Simulation summary

rhombohedral CsGeBr3 (R3m) (kelvin: 350) was studied in dynamics in feram, where its TC (feram) equals 412 K and its spontaneous polarization Ps at 350 K from feram equals 25.0 μC cm⁻².
Within r²SCAN+rVV10, POCl2F (C2/m) is found to have a volume of 22 Å³ per atom.
Within an eight-band fit to r²SCAN with spin-orbit coupling, zinc-blende GaSb (F-43m) is found to have an effective Kane energy in the fit to r2SCAN's bands of 18.30 eV, a mass of the lowest empty band at Γ in the fit to r2SCAN's bands of 0.021 m₀ and a heavy holes' mass along [100] in the fit to r2SCAN's bands of 0.24 m₀.
Within DFT (r2SCAN), KPdF3 (Pm-3m) is found to have a total magnetic moment per atom of 0.0 μB per atom.
Within Independent particles on r²SCAN's bands, MgZn2O3 (R3m) (gap: name the optimally tuned hybrid with spin–orbit coupling gap 4.298 direct_gap 4.298, wavelength: 222) is found to have a photon energy at which the absorption coefficient reaches 1 μm⁻¹ of 4.30 eV and an index of refraction n(λ → ∞) at the independent-particle level of 1.76.
Within AMSET in r²SCAN, zincite (ZnO) is found to have an electron mobility μe (T = 300 K) of 363 cm2/V·s and a hole mobility at 300 K of 14 cm2/V·s. Measurements on it find an electron mobility of 200 cm²/(V s) (zincite, lattice mobility) and a hole mobility of 8 cm²/(V s) (298 K).